Simulation summary

When the reaction O-H* + MoO2Cl2 → O-MoO2Cl* + HCl at a full inhibitor layer of trimethoxy(propyl)silane (bound by Si(nPr)(OMe)3 + H* → SiC5H13O2* + CH4O; 2.8 per nm²), less one molecule per cell, on amorphous SiO2 with 4.1 OH per nm² (1.45 nm² cell, gas at 10 Pa) is calculated with transition-state theory on r2SCAN+rVV10 (remark: not checked against measurements; one patch of a glass that a learned potential made; the slab has a lower form; with estimated vibrations), the log10(r_net / s⁻¹) per site at 250 °C, competing reactions neglected is -0.4, the log10(r_net / s⁻¹) per site at 400 °C, competing reactions neglected is -0.4 and the log10(r_net / s⁻¹) per site at 550 °C, competing reactions neglected is -0.4.